Within PBE, the trigonal SrMg2N2 (11-20) surface (P-3m1) (film thickness 3.6 Å) is found to have an ionization energy of 3.1 eV.
the trigonal InGaAlAs3 (11-20) surface (P3m1) (film thickness 8.3 Å) was studied in PBE+D3(BJ), where its ionization energy equals 5.1 eV.